First-principles data

At the r2SCAN-L level, Al1 Co1 Ru1 Zr1 (space group F-43m, No. 216) (on the lattice of ZrRuCoGa) shows a calculated band gap of 0.00 eV.